{"formula": "(0001) face of alpha-quartz SiO2 bearing 9.7 geminal silanols per square nanometer", "case": "etch step (*O)SiF3 + Cl2(g) → *OCl + SiClF3(g) (Cl2 breaking the last Si-O back bond; once the site has reacted with 1 HF), 1.44 nm² cell", "xc": "HSE06-D3(BJ)//r²SCAN+rVV10", "remark": "not checked against measurements", "reactant adsorption energy (negative if bound) [eV]": -0.21, "energy of reaction for infinitely separated reactants and products [eV]": 1.59, "reaction energy before product desorption (relative to isolated reactants) [eV]": 1.16, "energy required to desorb the volatile reaction product [eV]": 0.43}
{"formula": "LiNbO3-type LiTaO3", "case": "Hf substitutional on Ta (HfTa), with the pure elements as reservoirs", "xc": "HSE06", "remark": "a hybrid suits this metal reservoir poorly; not checked against measurements", "E_form (EF at midgap) [eV]": -0.34, "defect charge state q (EF at midgap) [e]": -1, "E_form at the VBM (q = +3) [eV]": -1.95, "E_form at the VBM (q = -1) [eV]": 2.41}
{"formula": "3-layer stack of InSe in AbbA CaaC AbbA stacking", "case": "sites lettered from the bottom, anions in capitals, in an applied vertical field D/ε0, positive upward, atoms held fixed", "xc": "rev-vdW-DF2", "remark": "not checked against measurements", "clamped-ion out-of-plane polarizability per unit area over ε_0 (derivative of the potential step with respect to the field) [Å]": 22.41}
{"formula": "NiSi2", "sg": "Fm-3m", "case": "Au on Ni's site", "xc": "r²SCAN", "remark": "not checked against measurements", "triply degenerate eigenvalue of the elastic dipole tensor (> 0 for dilatation of the crystal) [eV]": 15.6}
{"formula": "surface reaction CCHCH2CHC(ads) + O(ads) → CCHCHCHC(ads) + OH(ads) on Ir(111)", "xc": "rev-vdW-DF2", "remark": "not checked against measurements", "ΔrE for separately adsorbed species [eV]": 0.38}
{"formula": "an isolated pair of neutral Cu and Ba atoms", "case": "lowest electronic state found, spin-unrestricted", "xc": "scalar-relativistic MP2", "remark": "less sure, as one determinant describes the pair poorly; unlike r2SCAN's", "number of unpaired electrons (nα − nβ) at r = 1.3 Å": 3, "number of unpaired electrons (nα − nβ) at r = 1.4 Å": 3, "number of unpaired electrons (nα − nβ) at r = 1.5 Å": 3}
{"formula": "Si(001)-(2×1):H surface (termination intact outside the sites involved)", "case": "gain peak (mostly the symmetric B-H stretch of BH2 bonded to Ge and Si) in the infrared difference spectrum (after less before, reacting groups only, field normal to the surface, 20 cm-1 line width) of the step BH3(g) → BH2* + H* (at the two atoms of one dimer (bare Si and bare Ge)), 2.4 nm² cell", "xc": "r²SCAN+rVV10", "remark": "not checked against measurements; this method's intensities are noisy on Si and Ge, and weak ones by twofold or more; the product may have lower forms", "IR intensity gain per cell, expressed as a single line of equal peak height [km/mol]": 18}
{"formula": "a-In-Ga-O (cation ratio In:Ga = 1:1)", "case": "O atom (bonded to 2 In and 1 Ga; 2.66 Å from the defect) at an O vacancy holding two H (charge +2; as one H on metal and a hydroxyl; the missing O was bonded to 1 In and 2 Ga; nearest metals In at 2.0 Å, Ga at 2.2 Å, Ga at 2.2 Å, Ga at 3.2 Å and In at 3.3 Å)", "xc": "LAK on r²SCAN geometries", "remark": "such values missed their lab check; a learned potential made the glass; the structure isn't a minimum in HSE06", "nuclear quadrupole coupling constant C_Q of ¹⁷O [MHz]": 5.03}
{"formula": "gaseous GaCl2(OMe)", "xc": "PBE0-D3(BJ)", "dipole moment of the molecule, μ [D]": 1.56, "energy of the highest-lying occupied molecular orbital [eV]": -8.56, "calculated HOMO/LUMO gap, ΔEH-L [eV]": 6.88, "zero-point vibrational energy [kJ mol⁻¹]": 116.8, "S° at T = 298 K [J/(mol K)]": 373, "harmonic IR peak position of the most intense band [cm^-1]": 1113}
{"formula": "cubic TaC", "sg": "Fm-3m", "case": "in tension along [100], other stresses relaxed", "xc": "r²SCAN", "remark": "past the first instability in r2SCAN", "true tensile stress at 7.5% strain [GPa]": 35.1, "true tensile stress at 10% strain [GPa]": 39.9, "true tensile stress at 12.5% strain [GPa]": 42.7, "true tensile stress at 15% strain [GPa]": 43.1, "true tensile stress at 17.5% strain [GPa]": 42.7, "true tensile stress at 20% strain [GPa]": 41.5}
{"formula": "gaseous Hf(NMe2)2(OMe)⁺", "case": "singlet, cation of: bis(dimethylamido)(methoxo)hafnium", "xc": "ωB97X-D3(BJ)", "shortest distance from the central hafnium atom to a ligand nitrogen atom [Å]": 1.968, "maximum centre-to-ligand Hf–N distance [Å]": 1.988, "r(Hf-O) [Å]": 1.883, "angle subtended at Hf by two N atoms [deg]": 113, "N-Hf-O bond angle (min.) [deg]": 111, "largest N–Hf–O bond angle [deg]": 114}
{"formula": "Al2O3 (amorphous, 7.2 surface F per nm²)", "case": "In atom (bonded to 3 C, and to F of the surface) of intact adsorbed InMe3, coverage 0.90 per nm²", "xc": "PBEsol ΔSCF on r²SCAN+rVV10 geometries", "remark": "its lab check passed, but had no case like this; one small patch, and a learned potential made the glass; the surface is metastable, as it has a lower form; its calibration, in a metal, may not carry over; at best metastable, as a reacted form is lower; a bond of the surface opens", "BE(In 3d5/2) relative to E_vac of the surface prior to adsorption (single-line experimental calibration) [eV]": 451.96}
{"formula": "one Cu atom replacing one Al atom 5.8 Å under the Al-terminated (100) face of RuAl", "xc": "rev-vdW-DF2", "remark": "this method missed its lab check on pure metals", "Cu-for-Al substitution energy vs. solid copper and aluminum [eV]": 2.31}
{"formula": "M-phase (P21/c) HfO2 (-101) film with 8 layers of metal ions and vacuum on both sides", "case": "at -1.5% biaxial strain, bare", "xc": "r²SCAN+rVV10", "remark": "not checked against measurements", "avg. bond length (cation layer no. 1 from the surface, top/bottom avg.) [Å]": 2.073, "avg. bond length (cation layer no. 2 from the surface, top/bottom avg.) [Å]": 2.118, "avg. bond length (cation layer no. 3 from the surface, top/bottom avg.) [Å]": 2.119, "avg. bond length (cation layer no. 4 from the surface, top/bottom avg.) [Å]": 2.116}
{"formula": "amorphous InGaZnO4 generated with a cooling rate of 270 K/ps", "case": "Zn atom (neighbours O at 1.90, 1.97 and 2.10 Å; H at 1.62 Å; nearest metal Zn at 2.83 Å; 1.62 Å from the defect) at an O vacancy holding two H (charge 0; as two H on metals; the missing O was bonded to 3 Zn; nearest metals Zn at 1.6 Å, Zn at 2.1 Å, Zn at 2.3 Å, Zn at 3.1 Å and In at 3.7 Å)", "xc": "r²SCAN", "remark": "not checked against measurements; a learned potential made the glass; with the core hole its sign may differ", "initial-state ΔBE(Zn 1s) vs. the Zn mean in the defect-free film [eV]": 0.40, "change in the atom's initial-state Zn 1s binding energy on introducing the defect [eV]": 0.51}
{"formula": "Al(CH3)I on Al-terminated gamma-TiAl(110)", "xc": "rev-vdW-DF2", "d(Al_ads–Ti_surf), shortest [Å]": 2.64, "shortest bond from adsorbate Al to surface Al [Å]": 2.85, "d(I_ads–Al_surf), shortest [Å]": 2.72, "length of the Al–C bond in the adsorbed state [Å]": 1.98, "length of the C–H bond in the adsorbed state [Å]": 1.10, "length of the Al–I bond in the adsorbed state [Å]": 2.96}
{"formula": "amorphous silicon oxycarbide with 9% C and no H (modelled as Si42C10O64)", "case": "reaction Si-O + NH3 → Si-NH2 + H-O of one molecule with one Si-O bond, at one 1.61 Å bond picked as typical, with the attacked Si bonded to 4 O, and the leaving O to 2 Si at an angle of 122° to the bond", "xc": "r²SCAN+rVV10", "remark": "barely checked against measurements; the glass is a bond-switching model; probably about 0.2 eV too low, to judge by coupled cluster on molecules", "saddle-point energy (isolated molecule + pristine glass taken as zero) [eV]": 1.51, "ΔE‡ relative to the molecule's lowest minimum beside the bond [eV]": 1.93}
{"formula": "an isolated pair of neutral Re and Bi atoms", "case": "lowest electronic state found, spin-unrestricted", "xc": "scalar-relativistic r²SCAN", "number of unpaired electrons (nα − nβ) at r = 1.1 Å": 0.00, "number of unpaired electrons (nα − nβ) at r = 1.2 Å": 0.00, "number of unpaired electrons (nα − nβ) at r = 1.3 Å": 0.00, "number of unpaired electrons (nα − nβ) at r = 1.4 Å": 0.00, "number of unpaired electrons (nα − nβ) at r = 1.5 Å": 2, "number of unpaired electrons (nα − nβ) at r = 1.6 Å": 2}
{"formula": "M-phase (P21/c) Hf0.5Zr0.5O2 (010) film with 12 layers of metal ions and vacuum on both sides", "case": "Hf and Zr in alternate planes, bare", "xc": "r²SCAN+rVV10", "remark": "the same calculation in HSE06 missed its lab check; the k-mesh can miss a band edge", "depth of the bulk valence band maximum below the higher of the two surface vacuum levels [eV]": 8.17, "depth of the bulk valence band maximum below the lower of the two surface vacuum levels [eV]": 8.10}
{"formula": "isolated system of one neutral neon atom and one neutral aluminum atom", "case": "lowest electronic state found, positive if the Al end is positive", "xc": "scalar-relativistic r²SCAN", "μ(R = 0.1 Å) [D]": 2.35, "μ(R = 0.15 Å) [D]": -1.14, "μ(R = 0.2 Å) [D]": -1.33, "μ(R = 0.25 Å) [D]": -1.89, "μ(R = 0.3 Å) [D]": -2.44, "μ(R = 0.35 Å) [D]": -2.74}
{"formula": "a-In-Zn-O (cation ratio In:Zn = 1:3)", "case": "Zn atom (bonded to 4 O; 3.19 Å from the defect) at interstitial H (charge -1; as H on metal; nearest metals Zn at 1.7 Å, Zn at 1.7 Å, Zn at 2.6 Å, In at 3.0 Å and Zn at 3.1 Å)", "xc": "HSE06 on r²SCAN geometries", "remark": "such values missed their lab check; a learned potential made the glass; usually not the lowest form at this charge; includes a lasting rearrangement of the glass", "C_Q (e²qQ/h) of ⁶⁷Zn [MHz]": -15.8}
{"formula": "β-Si3N4", "case": "P substitutional on Si (PSi), charge +1, no free-carrier scattering, averaged over directions", "xc": "r²SCAN + T-matrix and Boltzmann transport", "remark": "this method missed its lab check on dopants that give free carriers; the defect's scattering is probably a little low; this method makes the pure crystal's conductivity far too high; a defect's relative effect may be much too large", "critical defect concentration for a 10% drop in κL at room temperature [per cm³]": 1.3e+20}
{"formula": "adsorbate-free W(110)", "case": "surface W atom (bonded to H and 10 W, and to N of the adsorbate; 0.1 Å above the adsorbate-free surface's top heavy atom) beside the adsorbed product of the step aniline → NHPh* + H* (aniline dissociates at a bond to H), coverage 0.88 per nm²", "xc": "r²SCAN on r²SCAN+rVV10 geometries", "remark": "the product may have lower forms", "ground-state Bader charge of W [e]": 0.34, "atoms-in-molecules (AIM) charge on W with the core vacancy present and its charge counted [e]": -0.22}
{"formula": "gas-phase addition of HCl to VOCl3 to form V(OH)Cl4", "xc": "r²SCAN-D4//ωB97X-D3(BJ)", "remark": "not checked against measurements", "ΔH of reaction at 298 K [kJ mol⁻¹]": 66.2}